pristine Ru(0001) surface, reaction Pt(MeCp)Me3 → Pt(MeCp)Me2* + Me* (dissociative adsorption), 1.01 nm² cell
functional: r²SCAN+rVV10
Pt-C distance at the transition state (a bond that the reaction breaks): 2.51 Å
lower bound on the transition state's imaginary frequency: 68 cm-1